Computed values

BaSrSbI (R3m) by HSE -> bulk modulus B 22 GPa
CoPt6Sn (P4/mmm) by r²SCAN -> ΔH$_f$ -0.24 eV/atom
Co$_3$Fe$_4$Mn (Pmmm) by GGA-PBEsol (remark: doubtful) -> density 9.167 g/cc, mean distance to the closest neighbouring atom 2.430 Å, unit-cell parameter a 3.445 Å, b-axis length 3.454 Å, unit cell dimension c 6.927 Å, Co-site bond length averaged over the 12 nearest neighbours 2.446 Å
La4Li4SiGe3 (C2) by GGA-PBEsol -> Debye temperature derived from elastic moduli 223.9 K
Ni7Ga3 (C2/m) by MACE-MPA-0 (machine-learned potential) -> G$_{Hill}$ 67.64 GPa, modulus of elasticity (Hill average) 179.2 GPa, Hill-averaged Poisson ratio 0.324, aggregate compressional wave velocity V$_P$ 5.425 km/s, transverse elastic wave velocity in the polycrystal 2.767 km/s, Debye temperature derived from elastic moduli 407.1 K
Co$_6$GeNi (P$\bar{6}$m2), (0001)-plane biaxial strain: -0.75% by GGA-PBEsol -> density of electronic states g(E) within roughly 0.2 eV on either side of the Fermi level 1.154 states/eV per atom, spin polarization around the Fermi energy -67.29 %, largest local magnetic moment (spin contribution) 1.486 μB, energy relative to the unstrained structure 1.734 meV atom⁻¹, mean in-plane stress (negative in compression) -3.613 GPa
CoFe$_5$ (Amm2) by GGA-PBEsol (remark: doubtful) -> volume 9.9 Å³/atom
AuFe$_2$Ni$_4$ (Imm2) by HSE -> density of electronic states g(E) within roughly 0.2 eV on either side of the Fermi level 0.310 states/eV per atom, spin polarization around the Fermi energy -38.57 %, largest local magnetic moment (spin contribution) 3.367 μB
SrLa2Te2F4 (I4/mmm) by HSEsol -> calculated E$_g$^dir 1.180 eV
LaGa2 (P6/mmm), +2% uniaxial strain along [1-100], other dimensions held by HISS -> density of electronic states g(E) within roughly 0.2 eV on either side of the Fermi level 0.377 states/eV per atom, Fermi-surface average of v$_F$ 6.448 10⁵ m/s, energy relative to the unstrained structure 5.252 meV atom⁻¹, uniaxial normal stress (compression negative) 3.463 GPa
Bi$_3$La$_4$Te (Pmmm) by MS-PBEl (remark: doubtful: it includes the strain energy of another functional's geometry) -> ΔE relative to the I4/mmm configuration 2.410 meV atom⁻¹
orthorhombic LaYIr₂Zn intermetallic (Pmmn, #59), at 6 GPa by r²SCAN -> maximum distance from Ir to its first-shell neighbors 3.044 Å, volume strain ε$_V$ -4.504 %